compound  space group  method  magnetic moment [μB/atom]
Ba2Pb  Fm-3m  r²SCAN+rVV10  0.00